Computed values

compound & system & theory & remark & result \\
\hline
lone Al adatom on biaxially stretched single-layer WSe$_{2}$ (3% tensile strain) & - & transition-state theory on PBEsol with r²SCAN+rVV10's prefactor & the same calculation in r2SCAN+rVV10 missed its lab check on barriers & rate per path of hopping in the easiest direction (25 °C) 1.8e+07 s⁻¹; rate per path of hopping in the easiest direction (100 °C) 2.2e+08 s⁻¹; rate per path of hopping in the easiest direction (250 °C) 3.9e+09 s⁻¹; rate per path of hopping in the easiest direction (400 °C) 1.9e+10 s⁻¹ \\
Sc substituting for one Al atom at a depth of 1.1 Å in Al-terminated Al$_{3}$Ta(110) & - & RPBE on rescaled rev-vdW-DF2 geometries & the same calculation in rev-vdW-DF2 missed its lab check on pure metals & substitution energy (Sc taken from solid Sc, Al returned to solid Al) 0.56 eV; segregation energy (from the like site 4.0 Å deep, negative if this site is favored) -0.15 eV \\
c-Si & Te$_{\mathrm{Si}}$–S$_{\mathrm{Si}}$ center, charge +1, spin 1/2, about Cs symmetry, nucleus: Si with 4 Si at 2.35 to 2.36 Å, 3.85 Å from the atom with the most spin, mean of 2 alike & DD-PBE0 on HSE06 geometries & probably depends on the cell's size; sensitive to the k-mesh & net spin on the atom (in its Voronoi cell) 0.008 electrons \\
reaction Sc(Me-amd)Cp2* → ScCp2* + Me-amd* on Al/Sc-terminated Al3Sc(111) precovered with 2.0 (Cp) per nm² & 2.03 nm² cell, Me-amd: N,N'-dimethylacetamidinate & RPBE//rev-vdW-DF2 & the barrier may be too high, as the path starts above the reactants' lowest state; the layer rearranges into a higher form than its reference, and a lower one may exist; DFT didn't follow the whole path; the clean surface's value is doubtful; it binds differently on the clean surface & energy of the transition state less that on the clean surface, both relative to the gas 2.58 eV \\